Task: estimate the HSE06+D3(BJ) result for HfZr3Cl8 (Cm) (remark: doubtful: it includes the strain energy of another functional's geometry).
Answer: ΔH$_{mix}$ relative to ZrCl$_2$ (Fmm2) and HfCl$_2$ (Fmm2) -0.841 meV per atom

Q: What does optB88-vdW give for monoclinic ordered Hf$_{0.75}$Zr$_{0.25}$Cl$_2$ (Cm, monoclinic) (remark: doubtful: it includes the strain energy of another functional's geometry)?
A: The ΔH$_{mix}$ relative to ZrCl$_2$ (Fmm2) and HfCl$_2$ (Fmm2) is 0.062 meV per atom.